Computed values

r²SCAN run on a-InGaZnO4, Zn atom (bonded to 4 O; 3.76 Å from the defect) at an O vacancy holding two H (charge +2; as one H on metal and a hydroxyl; the missing O was bonded to 1 Ga and 3 Zn; nearest metals Zn at 1.8 Å, Zn at 1.9 Å, Zn at 2.7 Å, Ga at 3.1 Å and In at 3.4 Å) (remark: not checked against measurements; a learned potential made the glass; without the cell's charged background, about 0.2 eV higher per unit of positive charge; with the core hole its sign may differ) finished: initial-state chemical shift of the Zn 1s binding energy from its mean in the defect-free film = 0.51 eV, initial-state chemical shift of the Zn 1s XPS binding energy from the same atom's defect-free value = 0.07 eV